Compound; System; Functional; Remark; Result
the aqueous cleavage of the Si-N bond of Si(NH2)3-NHSi(NH2)3 (a cluster model of silicon nitride) by H3PO4; 3 further explicit waters, etchant at 1 mol/L, associative path; ωB97M-V/SMD//B3LYP-D4; this method missed its lab check; ΔE_elec of the product complex vs. separated reactants -203.8 kJ mol⁻¹
gas-phase ion-pair formation e⁻ + Zn(NMe2) → Zn⁺ + NMe2⁻ + e⁻; -; ωB97M-V//ωB97X-D3(BJ); not checked against measurements; reaction threshold energy from thermochemistry at 0 K 9.29 eV
a-InGaZnO₄ at a low density of 5.53 g/cm³; "O atom (bonded to 2 In and 1 Ga; 2.84 Å from the defect) at interstitial H (charge -1; as H on metal; nearest metals In at 1.9 Å, In at 2.0 Å, In at 3.6 Å, In at 3.7 Å and In at 3.7 Å)"; LAK on r2SCAN geometries; "such values missed their lab check; a learned potential made the glass; usually not the lowest form at this charge"; C_Q (e²qQ/h) of ¹⁷O 4.50 MHz
amorphous Ga2O3; Ga atom (bonded to 4 O at 1.85 to 1.88 Å) (the lower in coupling of 2 such), defect-free, quenched sample 4; r2SCAN meta-GGA; "such values missed their lab check; a learned potential made the glass"; "nuclear quadrupole coupling constant C_Q of ⁷¹Ga 20.4 MHz; quadrupole asymmetry parameter η 0.81"
fluorinated wurtzite ZnO(10-10), with 11.9 F per nm²; reaction Zn* + 2 F* + 2 HNMe2(g) → Zn vacancy + Zn(NMe2)2(g) + 2 HF(g) at a top Zn atom (originally bonded to 4 F and 1 O), 1.34 nm² cell; rev-vdW-DF2//r2SCAN+rVV10; "r2SCAN+rVV10 missed its lab check on which materials etch; the last uptake includes an O atom's return to its site; the surface is metastable, as it has a lower form"; energy of the overall reaction per atom removed 3.36 eV
orthorhombic Pca2₁ HfO₂; coherent with the (001) plane of the polar phase at +2% biaxial strain, in its own most stable orientation; DFT-LDA; not checked against measurements; "pseudocubic short-axis length 4.912 Å; intermediate pseudocubic lattice constant 5.077 Å; largest of the three pseudocubic cell lengths 5.286 Å"
polar orthorhombic (Pca21) Hf0.5Zr0.5O2 with Y on 6.25% of the cation sites and compensating vacancies on 1.56% of the O sites; (001) film at +2% biaxial strain, one quasi-random Hf15Zr15Y2O63 cell; r2SCAN+rVV10; -; "mean Bader charge on Y atoms 2.25 e; mean Bader charge on Hf atoms 2.73 e; mean Bader charge on Zr atoms 2.69 e; mean Bader charge on O atoms -1.36 e"
CHC-covered N-terminated ε-TaN(101̄1) surface; in-plane cell area 1.12 nm²; rev-vdW-DF2; "the surface itself rearranges; at best metastable in rev-vdW-DF2; lies above a mixture of thinner and denser layers in rev-vdW-DF2"; "work function at a coverage of 8.0 per nm² 4.27 eV; Bader net charge per adsorbed species (mean) at 8.0/nm² -0.52 e"